When Ti2Ge (titanium germanide) (space group P4/nmm, tetragonal) is calculated with r²SCAN, the resistivity times mean free path along worst axis is 27.5 ×10⁻¹⁶ Ω m². We ran r²SCAN on the Y-Ga compound Y2Ga (space group I4/mcm, tetragonal) and found that its resistivity times mean free path along worst axis is 26.4 ×10⁻¹⁶ Ω m². When Tl2AgMnCl6 (thallium silver manganese chloride) (space group I4/m, tetragonal) is calculated with r2SCAN+U+rVV10, the resistivity times mean free path along worst axis is 86.5 ×10⁻¹⁶ Ω m² and the spin polarisation of current is 100 %. When the Tb-Au-Ga compound Tb3Au3Ga8 (space group Immm, orthorhombic) is calculated with r²SCAN, the resistivity times mean free path along worst axis is 41.0 ×10⁻¹⁶ Ω m². When the Sc-Ag-In compound ScAg3In (space group Cmcm, orthorhombic) is calculated with r²SCAN, the resistivity times mean free path along worst axis is 46.6 ×10⁻¹⁶ Ω m². We ran r²SCAN on the Ca-Au-Bi compound Ca8Au2Bi (space group C2/m, monoclinic) and found that its resistivity times mean free path along worst axis is 43.6 ×10⁻¹⁶ Ω m². We ran r²SCAN on the Ca-La-Ag compound Ca3LaAg2 (space group Pmc21, orthorhombic) and found that its resistivity times mean free path along worst axis is 36.2 ×10⁻¹⁶ Ω m² and its spin polarisation of current is -9 %. We ran r²SCAN on the V-Mo-Cr compound V4Mo3Cr (space group P4/mmm, tetragonal) and found that its resistivity times mean free path along worst axis is 11.5 ×10⁻¹⁶ Ω m² and its spin polarisation of current is 1 %. We ran r²SCAN on Sr5P9 (space group Fdd2) and found that its resistivity times mean free path along worst axis is 190 ×10⁻¹⁶ Ω m². When Ag7SiF12 (space group R-3, rhombohedral) is calculated with r²SCAN, the resistivity times mean free path along worst axis is 117 ×10⁻¹⁶ Ω m² and the spin polarisation of current is -91 %. We ran r²SCAN on LaPd4Sb2 (lanthanum palladium antimonide) (space group P42/mnm, tetragonal) and found that its resistivity times mean free path along worst axis is 26.7 ×10⁻¹⁶ Ω m². We ran r²SCAN on Co2GaGe2 (cobalt gallium germanide) (space group C2/c, monoclinic) and found that its resistivity times mean free path along worst axis is 82.0 ×10⁻¹⁶ Ω m².